Formula; System; Functional; Remark; Apparent barrier along the proposed path, referenced to the gas-phase reactant [eV]
bond scission of adsorbed SiH2(CH3)2 that gives SiH(CH3)2* and H* on cobalt (0001); -; RPBE//rev-vdW-DF2; "it probably has a faster way to split; no saddle was found on the path; further bonds break past the saddle; the top lies below the separated reactants or products"; 0.18
the reaction Ti(CH3)2Cp2* → Ti(CH3)Cp2* + CH3* on Si-terminated C54-TiSi2(111) precovered with 2.8 (Cp) per nm²; 1.82 nm² cell; rev-vdW-DF2; "this method missed its lab check on clean surfaces' barriers; any barrier to entering the layer is left out; no saddle, and the path may rise further"; -0.56
reaction Al(C2H5)3* → Al(C2H5)2* + C2H5* on Al-terminated RuAl(100) precovered with 2.5 (EtCp) per nm²; 1.61 nm² cell; r2SCAN+rVV10//rev-vdW-DF2; "the same calculation in rev-vdW-DF2 missed its lab check on clean surfaces' barriers; the barrier may be far too high, as the path may not begin at the reactant's lowest pose; the layer rearranges into a higher form than its reference, and a lower one may exist; the search may have missed a lower arrangement of the layer; any barrier to entering the layer is left out; no saddle, and the path may rise further"; 0.46
the reaction SiHCl3* → SiHCl2* + Cl* on Si-terminated tetragonal MoSi2(112) precovered with 19.4 Mo per nm²; 1.24 nm² cell; optB88-vdW//rev-vdW-DF2; "the same calculation in rev-vdW-DF2 missed its lab check on clean surfaces' barriers; no saddle was found on the path; further bonds break past the saddle"; -0.93
reaction AlH2(EtCp)* → AlH2* + (EtCp)* on Al-terminated NiAl(100); -; RPBE//rev-vdW-DF2; "the barrier may be far too high, as the top wasn't joined to the reactant; no saddle, as the path falls straight to the products"; -1.58
the reaction SiH2I2* → SiHI2* + H* on Si-terminated MnP-type RhSi(011) (axes b < a < c) precovered with 8.8 Cl per nm²; 1.58 nm² cell; optB88-vdW//rev-vdW-DF2; "the same calculation in rev-vdW-DF2 missed its lab check on clean surfaces' barriers; any barrier to entering the layer is left out; no saddle, and the path may rise further"; -0.02
the reaction IrCl(CO)3* → Ir(CO)3* + Cl* on Si-terminated IrSi(011) (axes b < a < c) precovered with 7.6 Si per nm²; 1.57 nm² cell; optB88-vdW//rev-vdW-DF2; "the same calculation in rev-vdW-DF2 missed its lab check on clean surfaces' barriers; no saddle, as the path falls straight to the products; the top lies below the separated reactants or products"; -2.99